DFT results

Within RPBE at r²SCAN's lattice, aluminum incorporated on the yttrium sublattice in cubic yttrium(III) oxide (Ia-3) (charge state +1, slightly distorted from C2 to C1 symmetry) is found to have an average distance between the defect Al atom and 4 neighboring O atoms of 1.866 Å.
Within HSE06, a defect pair of scandium incorporated on the aluminum sublattice and sulfur incorporated on the nitrogen sublattice in wurtzite aluminum nitride (energetically preferred configuration in each charge state) (remark: not checked against measurements) is found to have a ΔE<sub>form</sub> at ε<sub>vol</sub> = -1.5% (hydrostatic), q = +1, E<sub>F</sub> at VBM of 375 meV, a ΔE<sub>form</sub> at ε<sub>vol</sub> = +1.5% (hydrostatic), q = +1, E<sub>F</sub> at VBM of -364 meV, a strain-induced shift in formation energy under -2% in-plane biaxial strain on (001), q = +1, E<sub>F</sub> = E<sub>VBM</sub> of 775 meV, a strain-induced shift in formation energy under +2% in-plane biaxial strain on (001), q = +1, E<sub>F</sub> = E<sub>VBM</sub> of -724 meV, a change in defect formation energy at -1% strain under uniaxial stress along [100] for charge state +1, most favorable orientation, Fermi level at the VBM of 127 meV and a change in defect formation energy at +1% strain under uniaxial stress along [100] for charge state +1, most favorable orientation, Fermi level at the VBM of -132 meV.
an intermediate of the gas-phase ligand exchange TaH3Cp2 + AlH3 → TaH4Cp + AlH2Cp (on the singlet surface, new bonds made with the old ones still present) was studied in PW6B95-D3(BJ)//ωB97X-D3(BJ) (remark: not checked against measurements), where its 298 K enthalpy referenced to the isolated reactants equals -16.3 kJ mol⁻¹.
Within rev-vdW-DF2, an ordered monolayer of the phosphonic acid C10H6F17O3P (R-PO(OH)2 → RPO3H* + ½ H2, R = 1H,1H,2H,2H-perfluorodecyl) on clean Ti(0001) (remark: this kind of calculation missed its lab check; r2SCAN+rVV10's magnetism here may be an artefact; at one density or more, a packing with broken molecules is lower, so the layer may not last; at one density or more, without spin, though the layer may be magnetic; at one density or more, a packing that reacted further is lower, so the layer may not last) is found to have an optimal packing density among 2.25, 2.69 and 3.37 (lowest energy per molecule) of 2.25 molecules/nm².
the reaction 2 Ni(CH2CHCH2)Cp(g) + 31 Al(CH3)2Cl(g) → Ni2Al3(s) + 25/2 AlCp(g) + 31/2 Al(CH3)Cl2(g) + 97/2 H2(g) was studied in rev-vdW-DF2 (remark: this method missed its lab check, putting depositions too far uphill), where its E<sub>elec</sub>(products) − E<sub>elec</sub>(reactants) equals 33.04 eV, its reaction free energy at 200 °C with each gas at 1 bar equals 6.81 eV, its reaction free energy at 300 °C with each gas at 1 bar equals 2.97 eV and its reaction free energy at 400 °C with each gas at 1 bar equals -0.96 eV.
Within HSE06, a defect pair of interstitial beryllium and manganese incorporated on the gallium sublattice in wurtzite gallium(III) nitride (charge +1, spin 5/2, about Cs symmetry, nucleus: N with 1 Be at 1.66 Å, 3 Ga at 1.98 to 2.06 Å and 1 Mn at 2.18 Å, 2.18 Å from the atom with the most spin, mean of 2 alike) is found to have a principal component of A(¹⁴N) with the smallest absolute value of 2.31 MHz, a nitrogen-14 hyperfine interaction tensor eigenvalue with the middle absolute value of 2.50 MHz, an A(¹⁴N) principal value (largest in magnitude) of 3.74 MHz and a core-polarization contribution to the ¹⁴N isotropic hyperfine coupling constant of -0.38 MHz.
N2 adsorbed on Mo(110) precovered with 2.9 (CH3)3CN per nm² (1.75 nm² cell) was studied in rev-vdW-DF2, where its d(N_ads–Mo_surf), shortest equals 2.03 Å and its r(N–N) within the adsorbate equals 1.32 Å.
Within RPBE on r²SCAN+rVV10 geometries, a polar Pca2_1 Hf<sub>0.5</sub>Zr<sub>0.5</sub>O<sub>2</sub>(001) slab between the (110) faces of two tungsten electrodes shorted together (8 cation planes thick, ordered alloy, bcc W strained to fit the film, abrupt single-domain model, polarization counted from cubic fluorite, with Sr in place of all the outermost cations and 1 O removed for each outermost cation at its top interface, at the top electrode) (remark: the same calculation in r2SCAN+rVV10 missed its lab check; includes any change in the interface's bonding) is found to have a ferroelectric modulation of the electron barrier height (polarisation away from minus towards the electrode) of -1.49 eV.
Within RPBE + harmonic transition-state theory on rescaled rev-vdW-DF2 geometries and vibrations, N diffusion into the Si-terminated TaSi<sub>2</sub>(10-12) surface (most weakly bound N adatom at a coverage of 4.9 atoms/nm² (5 per cell), the rest remaining adsorbed, from its most stable surface site to its most stable subsurface site within 2.15 Å of the surface) (remark: not checked against measurements) is found to have a log10 k (k in s⁻¹) at 200 °C of 2.6, a log10 k (k in s⁻¹) at 300 °C of 4.4 and a log10 k (k in s⁻¹) at 400 °C of 5.7.
Within DD-RSH-CAM, niobium incorporated on the gallium sublattice in luzonite-type Ga<sub>3</sub>AlAs<sub>4</sub> (ordered alloy) is found to have a maximum stable charge state, q<sub>max</sub> of 1 e and a lowest thermodynamically stable charge state of 0.00 e.
Within PBEsol ΔSCF on r²SCAN+rVV10 geometries, a C atom (bonded to O and 2 C) of intact adsorbed hexafluoroacetylacetone (enol) on hydroxylated (001) surface of monoclinic HfO<sub>2</sub> with 7.6 bridging OH groups per nm² (at a coverage of 0.95/nm²) (remark: its lab check passed, but had no case like this; at best metastable, as a reacted form is lower) is found to have a C 1s BE (vs. E<sub>vac</sub> of the adsorbate-free surface, one-point calibration to experiment) of 291.75 eV.
Within HISS, chlorine incorporated in place of oxygen in an amorphous oxide of In, Ga and Zn in the atomic ratio 5:1:6 (O site, d(O–Zn) = 1.91, 1.93, 1.94, 1.98 Å in the pristine structure) (remark: a learned potential made the glass; not checked against measurements; one site in one model) is found to have a Fermi level, counted upwards from the conduction band minimum, at which the ion takes two electrons and parts into a neutral O vacancy and a distant ion (charge +1) of 0.17 eV.